Simulation summary

Compound & Space group & System & Theory & Remark & Result & experiment \\
\hline
cadmium metastannate & #8 & - & PBEsol & - & average volume per atom 12.5 A^3/atom & - \\
In4AuCo & #166 & (10-10)-plane biaxial strain: +1.2% & PBE & - & lattice constant a 4.511 Å; cell length c 22.78 Å; density ρ 8.773 g/cm³; avg. NN distance rNN 2.694 Å; shortest In–X distance (X in the first shell) 2.632 Å; maximum first-shell bond length around indium 3.223 Å & - \\
Ta3HfSi4 & #47 & - & PBE & doubtful: it includes the strain energy of another functional's geometry & formation energy per atom -0.27 eV atom⁻¹ & - \\
BaCd2P2 & P-3m1 & - & PBE & - & mh* (harmonic average over directions) 0.169 m_e & - \\
PbHfNP & - & sheet, +1.5% biaxial strain in its plane & LDA & doubtful & WF 4.86 eV & - \\
wurtzite boron phosphide & #186 & ε_[11-20] = +3%, uniaxial & GFN1-xTB (tight binding) & - & softest optical mode frequency at q = 0 (negative if unstable) 189.5 cm-1 & - \\
ordered Sn0.5Si0.5O2 & #22 & - & PBE+D3(BJ) & - & calculated energy band gap 2.58 eV & - \\
B2 NiAl & Pm-3m & +1.5% biaxial strain in the (111) plane, other dimensions held & rSCAN & - & near-Fermi-level density of states (DOS, window half-width ≈ 0.2 eV) 0.406 states/eV per atom; Fermi velocity averaged over the Fermi surface 7.201 10⁵ m/s; E_strain 7.009 meV atom⁻¹; direction-averaged in-plane stress σip (positive for tension) 6.204 GPa & - \\
Al4CuPt & #123 & - & PET-MAD-S 1.6 (machine-learned potential) & - & elastic stiffness coefficient c44 47.10 GPa & - \\
Nb3Al4C6 & #166 & - & PET-OMat-S (machine-learned potential) & - & modulus of rigidity (Hill average) 127.5 GPa; VRH-averaged elastic modulus E 317.6 GPa; elastic stiffness coefficient c11 380.1 GPa; elastic stiffness coefficient c12 143.7 GPa; elastic stiffness coefficient c13 112.5 GPa; elastic stiffness coefficient c33 376.1 GPa & - \\
Hf3W3Ga2 & R32 & +1% biaxial strain in the (0001) plane & LAK & - & near-Fermi-level density of states (DOS, window half-width ≈ 0.2 eV) 0.855 states/eV per atom & - \\
TiSeS & #74 & - & PBEsol & - & average volume per atom 19.8 A^3/atom & - \\
gallium niobate & #65 & - & PBE & - & softest optical mode frequency at q = 0 (negative if unstable) -68.55 cm-1; ε∞ (isotropic average) 5.646 & - \\
ordered Sn0.5Ge0.25Si0.25O2 & #35 & - & rigid-ion Morse (force field) & - & compression modulus 248 GPa & - \\
sodium niobate & #160 & ε_[0001] = +1.6%, uniaxial & PBE0 & - & calculated energy band gap 4.69 eV & unstrained NaNbO3 (Pbcm): band gap 3.4 eV (approximate typical value) \\
molybdenum trichloride & - & ultrathin sheet, in-plane strain: +1.2%, biaxial & MACE-MPA-0 (machine-learned potential) & - & E_strain 0.610 meV atom⁻¹; mean normal membrane stress (tension positive) 0.200 N/m & - \\